Calculated properties

## AgS2Y in P3m1, no. 156, cadmium replacing silver (Cd_Ag), 1 in 9
HSE results
calculated widest gap near the Fermi level: 3.025 eV
calculated gap between filled and empty levels: 0.000 eV

## ScW in P4/nmm, no. 129, (101) surface plane, 11.8 Å film
r²SCAN results
calculated band gap: 0.00 eV

## CaCs4F5 in I4/m, no. 87, neutral cesium monovacancy (V_Cs), 30-atom cell
r²SCAN results
mean outward shift of the defect site's first shell of neighbours: 0.198 Å
largest shift of a host atom: 0.259 Å

## M-type O4TaTb, (010) surface plane, 10.9 Å film
HSE results
magnetic moment: 1.00 μB/atom

## S2Se2SnZr in C2/m, no. 12
MACE-MPA-0 (machine-learned potential) results
remark: doubtful: it includes the strain energy of another functional's geometry
formation energy: -0.87 eV/atom

## Zn2GeO4 in I41/amd, Bi substituting for Ge, 1 in 4
r2SCAN+D3(BJ) results
remark: doubtful: it includes the strain energy of another functional's geometry
substitution energy: 3.12 eV

## Hg3STe2 in Imm2, no. 44, (010) surface plane, 13.4 Å film
r2SCAN+rVV10 results
electron affinity: 4.74 eV

## NbIr in P4/mmm, Zr substituting for Ir, 1 in 16
r2SCAN+rVV10+SOC results
substitution energy: 1.32 eV